Calculated properties

AlNbTi2C2 (P3m1, no. 156) | r²SCAN | ΔE_f: -0.86 eV atom⁻¹
TiIn2CaO6 (R3, no. 146) | r²SCAN+D3(BJ)-ATM (remark: doubtful: it includes the strain energy of another functional's geometry) | ΔE_f: -2.59 eV atom⁻¹